DFT results

SrNiPtGe<sub>2</sub> in I-4m2, tetragonal
functional: DFT (r2SCAN)
electrons per atom (filled shells, Ni 3d): 8.9
band centre from the Fermi level (filled shells, Ni 3d): -1.83 eV
electrons per atom (filled shells, Pt 5d): 9.1
band centre from the Fermi level (filled shells, Pt 5d): -3.99 eV
electrons per atom (filled shells, Ge 4s): 1.6
band centre from the Fermi level (filled shells, Ge 4s): -9.04 eV

RbGdTe<sub>2</sub>O<sub>8</sub> in C2/c, monoclinic
functional: DFT (r2SCAN)
electrons per atom (filled shells, Rb 4p): 6.0
band centre from the valence band top (filled shells, Rb 4p): -7.88 eV
electrons per atom (filled shells, Gd 5d): 1.2
band centre from the valence band top (filled shells, Gd 5d): -2.72 eV
electrons per atom (filled shells, Gd 4f): 7.1
band centre from the valence band top (filled shells, Gd 4f): -2.17 eV

CdSb<sub>2</sub>S<sub>4</sub> in C2/m, monoclinic
functional: r²SCAN+rVV10
electrons per atom (filled shells, Cd 4d): 10
band centre from the valence band top (filled shells, Cd 4d): -7.95 eV
electrons per atom (filled shells, Sb 5s): 1.9
band centre from the valence band top (filled shells, Sb 5s): -8.12 eV
electrons per atom (filled shells, Sb 5p): 2.4
electrons per atom (filled shells, S 3p): 4.7

La2Zn2Sn3 in Cmcm
functional: DFT (r2SCAN)
electrons per atom (filled shells, La 5d): 2.3
band centre from the Fermi level (filled shells, La 5d): -2.36 eV
electrons per atom (filled shells, La 4f): 0.2
band centre from the Fermi level (filled shells, La 4f): -1.46 eV
electrons per atom (filled shells, Zn 3d): 10
band centre from the Fermi level (filled shells, Zn 3d): -7.90 eV